Simulation summary

P_Si in the film at the a-Ti0.50(Si,Ge)0.50/Si0.5Ge0.5 interface (sample 17, site 3, neighbors: 3 Ti, 1 Ge, 2 Si) by DFT (r2SCAN) => ΔV on dopant incorporation -2.34 Å3, post-dopant-removal residual energy 0.00048 eV, residual volume change after dopant removal (absolute value) 0.31 Å3